Simulation summary

r2SCAN+rVV10 gives IrSeBr in R-3 a magnetization M of 0.0 μB/atom.